First-principles data

CaMg2AgSi in I4mm was studied in DFT-r2SCAN, where its volume per atom equals 22.1 A^3/atom. Pd3Ni3Co2 in P2/m, monoclinic (-2% uniaxial strain along [010]) was studied in DFT-PBEsol, where its lattice parameter along the a axis equals 4.435 Å, its unit-cell parameter b equals 2.561 Å, its c equals 8.624 Å, its theoretical density equals 10.61 g/cm3, its avg. NN distance r_NN equals 2.515 Å and its shortest bond length from Ni to its first coordination sphere equals 2.483 Å. Within DFT-r2SCAN, NiPtRu4 in Cm, monoclinic (Cm order with 50% unlike pairs) is found to have a density of states within about 0.4 eV of the Fermi energy of 1.142 states/eV per atom and an energy relative to the ordered Amm2 structure of 2.281 meV per atom. Within DFT-r2SCAN, Pd2PSb2Cl in P21, monoclinic is found to have a volume per atom of 20.8 A^3/atom. Within DFT-r2SCAN, SnFe2 in P-3m1, trigonal (spins alternating (11-20) planes) is found to have a magnetic moment of 0.00 μB/atom. Be3Cd2S5 in I-4m2, tetragonal was studied in DFT-r2SCAN, where its calculated electronic band gap equals 2.91 eV. Within MS-PBEl, Zr4MoN4 in I4/m (+0.75% biaxial strain in the (001) plane) is found to have a volume per atom of 12.9 A^3/atom. Within DFT-PBEsol, Al2Co3Fe in P4/mmm, tetragonal is found to have a B_0 of 199 GPa. Within revTPSS, B2 IrAl in Pm-3m is found to have a density of states within about 0.2 eV of the Fermi energy of 0.240 states/eV per atom. Ga2Al4As5P in P3m1 was studied in HSE12, where its calculated electronic band gap equals 2.17 eV. Within DFT-r2SCAN, Ga5RhU in P4/mmm, tetragonal (+0.8% uniaxial strain along [100]) is found to have a frequency of the lowest Γ-point optical mode (negative values denote imaginary frequencies) of 98.20 1/cm. Within MACE-MPA-0 (machine-learned potential), Mn5Pd4 in Immm, orthorhombic (remark: not the ground state) is found to have a formation enthalpy of -0.09 eV/atom. Within SCAN, Ag3P11 in Cm, monoclinic (-3% biaxial strain in the (001) plane) is found to have a CBM effective mass of 0.46 m_0. Within DFT-PBEsol, Al2CaSe2S2 in P-4, tetragonal is found to have a volume per atom of 23.8 A^3/atom. Within DFT-PBEsol, Pt2Hf3Mg in P4/mmm, tetragonal is found to have an elastic modulus C33 of 163.9 GPa, an elastic modulus C44 of 49.92 GPa, an isotropic Poisson ratio (VRH) of 0.360, a longitudinal sound velocity v_l (polycrystalline) of 3.716 km s⁻¹, a transverse sound velocity v_t of the polycrystalline aggregate of 1.738 km s⁻¹ and a θ_D^el of 220.7 K. ordered TaW0.5Mo2.5 in I4/mmm, tetragonal was studied in optB88-vdW, where its volume per atom equals 16.4 A^3/atom. Al2GaSc3N6 in Cm, monoclinic (-0.8% uniaxial strain along [001]) was studied in DFT-HSE06, where its calculated minimum direct band gap equals 3.875 eV. Within DFT-r2SCAN, MgB2GeO6 in R-3, rhombohedral (+4.5% shear strain between [1-100] and [0001]) is found to have a CBM effective mass of 1.06 m_0. Within rev-vdW-DF2, HfSn2F8 in C2/m, monoclinic (+1.5% biaxial strain in the (001) plane, other dimensions held) is found to have an avg. NN distance r_NN of 2.070 Å, a shortest bond length from Hf to its first coordination sphere of 1.999 Å and a maximum distance from Hf to its first-shell neighbors of 2.018 Å. Within DFT-r2SCAN, NiCoZr2 in Amm2, orthorhombic (-2% uniaxial strain along [001]) is found to have a maximum distance from Zr to its first-shell neighbors of 2.739 Å and a mean transverse strain ε_trans of 0.907 %. Within DFT-PBEsol, AuPt2Eu6 in P-31m, trigonal is found to have a formation enthalpy of -0.62 eV/atom. SrPbHf2O6 in Imm2 (+1.5% biaxial strain in the (100) plane, other dimensions held) was studied in DFT-r2SCAN, where its calculated minimum direct band gap equals 4.198 eV. Within TASK, In2CoIr in P4/mmm, tetragonal is found to have a magnetic moment of 0.23 μB/atom. Zn2CaSi2 in I4/mmm, tetragonal was studied in WC, where its density of states within about 0.2 eV of the Fermi energy equals 0.204 states/eV per atom. Within DFT-PBEsol, OsBa2N2 in I4/mmm, tetragonal is found to have an elastic modulus C44 of 16.92 GPa, an isotropic Poisson ratio (VRH) of 0.323, a longitudinal sound velocity v_l (polycrystalline) of 3.678 km s⁻¹, a transverse sound velocity v_t of the polycrystalline aggregate of 1.882 km s⁻¹ and a θ_D^el of 223.9 K. Within vdW-DF-cx, TaBAsO in P4/nmm, tetragonal is found to have a density of states within about 0.2 eV of the Fermi energy of 0.483 states/eV per atom. Within DFT-PBEsol, Fe2CoPdNi4 in P4/mmm (remark: without LO-TO splitting) is found to have a top zone-centre optical mode of 273 1/cm. Ag2CoSc3 in P4/mmm, tetragonal (on the lattice of Sc3CoCu2) was studied in DFT (LDA), where its density of states within about 0.2 eV of the Fermi energy equals 0.823 states/eV per atom. Within GFN1-xTB (tight binding), MoWNb2Se8 in Pmm2, orthorhombic (remark: doubtful: it relaxed to a cell whose proportions differ from the given one's by over 8%) is found to have a volume per atom of 18.5 A^3/atom. Ca2BO3F in R-3c, rhombohedral was studied in B3LYP, where its calculated minimum direct band gap equals 5.385 eV, its Voigt–Reuss–Hill shear modulus equals 9.56 GPa, its Young's modulus (Voigt–Reuss–Hill average) equals 27.09 GPa, its elastic modulus C11 equals 83.37 GPa, its elastic modulus C12 equals 40.72 GPa and its elastic modulus C13 equals 42.13 GPa. Within DFT-HSE06, Nb6MnTl in Pm-3 is found to have a frequency of the lowest Γ-point optical mode (negative values denote imaginary frequencies) of 86.59 1/cm. Within SG4, ordered Sc0.25Al0.75N in P-43m, cubic is found to have a volume per atom of 11.3 A^3/atom.